* ZnAl2O4 spinel, +2.4% uniaxial deformation along [001]: PBEsol energy relative to the unstrained cell 2.889 meV/atom, uniaxial stress, positive in tension 4.346 GPa
* rock-salt ZrC in Fm-3m, No. 225, +1.5% (001) biaxial strain: r2SCAN energy relative to the unstrained cell 9.237 meV/atom, mean in-plane stress, positive in tension 7.284 GPa
* ordered Sc0.5Ga0.5N in P3m1, No. 156, -2% (0001) biaxial strain: MACE-MPA-0 (machine-learned potential) energy relative to the unstrained cell 6.492 meV/atom, mean in-plane stress, positive in tension -4.219 GPa
* rutile GeO2 in P42/mnm, +1.5% biaxial strain in the (001) plane: PBE energy relative to the unstrained cell 3.496 meV/atom, mean in-plane stress, positive in tension 4.191 GPa
* InAl2PAs2 in P3m1, No. 156, -0.75% uniaxial deformation along [1-100]: GFN1-xTB (tight binding) energy relative to the unstrained cell 0.245 meV/atom, uniaxial stress, positive in tension -0.477 GPa
* Ca3NSb in Pm-3m, No. 221, -0.8% uniaxial deformation along [001]: LDA energy relative to the unstrained cell 0.669 meV/atom, uniaxial stress, positive in tension -1.155 GPa
* cubic Li2S, -2.4% (111) biaxial strain: SevenNet-0 (machine-learned potential) energy relative to the unstrained cell 4.592 meV/atom, mean in-plane stress, positive in tension -2.046 GPa
* KTaO3 in Pm-3m, -2.4% biaxial strain in the (001) plane: PBEsol energy relative to the unstrained cell 25.61 meV/atom, mean in-plane stress, positive in tension -14.00 GPa
* B2NAs in P-4m2, -3% uniaxial strain along [110]: r2SCAN energy relative to the unstrained cell 9.881 meV/atom, uniaxial stress, positive in tension -10.77 GPa
* rock-salt TaC in Fm-3m, No. 225, -1.6% (001) biaxial strain: MACE-MPA-0 (machine-learned potential) energy relative to the unstrained cell 15.74 meV/atom, mean in-plane stress, positive in tension -14.63 GPa
* zinc-blende ZnTe, -3.6% (001) biaxial strain: PET-MAD-S 1.6+D3(BJ) (machine-learned potential) energy relative to the unstrained cell 15.34 meV/atom, mean in-plane stress, positive in tension -2.562 GPa
* LiBSiO4 in I-4, No. 82, +1.6% equibiaxial strain in (001), other strain components zero: PET-OMAD-S (machine-learned potential) energy relative to the unstrained cell 2.999 meV/atom, mean in-plane stress, positive in tension 3.042 GPa
* ordered Sc0.5In0.5N in P-4m2, No. 115, ε = +2.4% along [001], all other strain components zero: PBE energy relative to the unstrained cell 4.331 meV/atom, uniaxial stress, positive in tension 3.754 GPa
* zinc-blende BeSe in F-43m, +1.5% uniaxial strain along [111]: PBEsol energy relative to the unstrained cell 1.768 meV/atom, uniaxial stress, positive in tension 2.299 GPa
* wurtzite ZnO in P63mc, +1% biaxial strain in the (0001) plane: MACE-MPA-0 (machine-learned potential) energy relative to the unstrained cell 1.618 meV/atom, mean in-plane stress, positive in tension 2.064 GPa
* ordered In0.5Al0.5Sb in P-4m2, No. 115, -1.5% (001) biaxial strain: PET-OMAD-S (machine-learned potential) energy relative to the unstrained cell 2.763 meV/atom, mean in-plane stress, positive in tension -0.929 GPa
* galena (PbS) in Fm-3m, No. 225, +3.6% equibiaxial strain in (001), other strain components zero: r2SCAN energy relative to the unstrained cell 28.99 meV/atom, mean in-plane stress, positive in tension 4.420 GPa
* GaBAs2 in P-4m2, No. 115, +1% (001) biaxial strain: PBE energy relative to the unstrained cell 1.875 meV/atom, mean in-plane stress, positive in tension 1.632 GPa
* AlBNP in P3m1, No. 156, ε = -1.5% along [1-100], all other strain components zero: PBEsol energy relative to the unstrained cell 3.066 meV/atom, uniaxial stress, positive in tension -5.696 GPa
* face-centered cubic Pd, +1.5% (001) biaxial strain: PET-OMat-S (machine-learned potential) energy relative to the unstrained cell 1.542 meV/atom, mean in-plane stress, positive in tension 1.002 GPa
* cubic ZrN, -1.5% (001) biaxial strain: PET-OMat-S (machine-learned potential) energy relative to the unstrained cell 9.682 meV/atom, mean in-plane stress, positive in tension -8.952 GPa
* K2PtBr4 in P4/mmm, No. 123, -1% (001) biaxial strain: PET-MAD-S 1.6 (machine-learned potential) energy relative to the unstrained cell 0.809 meV/atom, mean in-plane stress, positive in tension -0.389 GPa
* sinoite (Si2N2O), ε = +3% along [010], all other strain components zero: PET-OMat-S (machine-learned potential) energy relative to the unstrained cell 8.281 meV/atom, uniaxial stress, positive in tension 7.402 GPa
* 2H-SiC in P63mc, -1.6% biaxial strain in the (11-20) plane: r²SCAN+D4 energy relative to the unstrained cell 10.18 meV/atom, mean in-plane stress, positive in tension -9.805 GPa